Li5As4 [C2/m, #12]
functional: PBEsol
shear modulus of elasticity: 20 GPa
modulus of elasticity: 50 GPa

CaPd4P3 [Pnma, #62], (100) slab
functional: the study of adsorption in HSE06+D4 (starting from r2SCAN's structures)
energy of adsorption of oxygen from D4-corrected HSE06: -1.23 eV
adsorption energy E_ads of OH calculated using HSE06 with the D4 dispersion correction: -0.45 eV
E_ads(O) − E_ads(OH) (HSE06+D4): -0.78 eV

Cs10NbAsS8Cl4 [Imm2]
functional: HSEsol
net magnetic moment μ: 0.00 μB per atom

chalcopyrite zinc silicon arsenide [I-42d, #122], (110) slab
functional: r2SCAN+rVV10
electron affinity E_ea calculated with a semilocal XC functional: 3.88 eV
semilocal IP: 5.19 eV

Sr2HfO4 [P42/ncm], F on O's site
functional: the study of a defect (r2SCAN, against HSE06's band edges)
E_f(defect) at E_F = (E_V + E_C)/2 for the most favorable chemical potentials: -1.25 eV
defect formation energy E_f (most stable site, E_F at mid-gap, growth conditions favoring the defect): -1.25 eV

BeGa2SiN4 [I-42m, #121]
functional: r2SCAN
E_form: -0.97 eV/atom

Zr2Zn3Ga [Fmmm, #69], (102) slab
functional: r2SCAN
electron work function: 4.10 eV

Sc3MgC [Pm-3m, #221]
functional: r2SCAN
E_form: -0.40 eV/atom

Cu16MnGa15Se24S8 [P1, #1]
functional: r2SCAN
V/N: 21.0 Å^3/atom

ThNi2Al3 [P6/mmm, #191]
functional: r2SCAN
shear modulus of elasticity: 84 GPa
modulus of elasticity: 209 GPa

MgZr3C2 [P63/mmc, #194]
functional: r2SCAN
compression modulus: 114 GPa

ordered ZnSe0.75S0.25 [R3m, #160], (11-23) slab
functional: r2SCAN
surface energy: 0.59 J/m²

BaTeS3 [Pnma]
functional: DD-RSH-CAM with spin-orbit coupling
calculated difference between the lowest direct and fundamental band gaps (E_dir − E_g) in DD-RSH-CAM: 0.22 eV

SiTeS [P21/c, #14], vanadium at the Si position
functional: the study of a defect (r2SCAN+rVV10, against HSE06's band edges)
E_f(defect) at E_F = (E_V + E_C)/2 for the most favorable chemical potentials: 1.42 eV

ScGa15Al16As32 [I-42m]
functional: r2SCANh
E_form: -0.58 eV/atom

Ag16Al8B8TeS31 [P1, #1]
functional: B3LYP
E_form: -0.65 eV/atom

molybdenum sulfide selenide [P-3m1, #164], point defect Ge_{S}
functional: r2SCAN+rVV10, against HSE06's band edges
E_A − E_V: 0.59 eV
ionization energy of the deepest defect level, measured from the nearer band edge: 0.59 eV
defect PL peak position: 0.63 eV
classical barrier for nonradiative carrier capture: 1.42 eV

Ba8Zn7Rh(CO3)8F16 [Pm, #6]
functional: r2SCAN
shear modulus of elasticity: 34 GPa
modulus of elasticity: 87 GPa

Y3Cu4Sn4 [Immm, #71]
functional: a learned potential, on slabs that it relaxed and DFT didn't
mean surface energy γ of the equilibrium morphology (slabs relaxed by ML force field, not by DFT): 1.33 J/m²
area fraction of the dominant facet family in the Wulff shape (MLIP-relaxed slabs, no DFT relaxation): 30 %
equilibrium morphology flatness from MLFF-optimised slabs without DFT re-optimisation: 1.171
equilibrium crystal shape (ECS) elongation from MLFF-relaxed slabs without DFT relaxation: 1.05
Wulff particle sphericity Ψ (surface slabs relaxed by a machine-learning force field, not DFT): 0.95

Ho3Fe5O12 garnet
functional: r2SCAN+U
remark: 4f moments left out
net magnetic moment μ: 0.25 μB per atom
lab value: saturation moment per atom = 0.76 μB (0 K)

RbBaPS4 [Pnma, #62]
functional: r2SCAN
electron effective mass m*: 0.89 m_0

CaGeO3 [I41/a]
functional: HSE06
calculated bandgap energy: 4.62 eV

Ti5In2O2 [Imma, #74]
functional: r2SCAN
V/N: 15.9 Å^3/atom

P4N3Cl11 [R3, #146]
functional: derived from HSE06, and from the study of self-trapping (r2SCAN+rVV10, with the carrier's self-interaction removed), with any spin-orbit correction
calculated band gap (including any spin-orbit correction) minus the self-trapped hole level depth: 2.01 eV

Fe3Ni3B2 [P21], (10-1) surface
functional: r2SCAN
surface energy: 2.46 J/m²

ZrPd2Si2 [I4/mmm, #139], (103) slab
functional: r2SCAN
surface energy: 1.45 J/m²

AcSb [Fm-3m, #225]
functional: the study of doping limits (r2SCAN, against HSE06's band edges)
upper limit of the Fermi level under n-type doping, measured down from the CBM: -2.14 eV
VBM-referenced Fermi energy at the hole-doping limit: -0.82 eV

Mg3WN4 [Pmn21, #31]
functional: G0W0 with spin-orbit coupling
calculated bandgap energy: 5.18 eV

Ag3SbTe3 [Pnma]
functional: HSE06
calculated minimum vertical gap between the valence and conduction bands: 1.35 eV
calculated band gap including spin-orbit coupling: 1.20 eV

Ba6Mg7F26 [Immm, #71]
functional: HSE06
calculated minimum vertical gap between the valence and conduction bands: 9.32 eV

ZnSbO2Cl [P21/c]
functional: r2SCAN+rVV10
compression modulus: 25 GPa

CaCeReH6 [F-43m, #216]
functional: r2SCAN
E_form: -0.61 eV/atom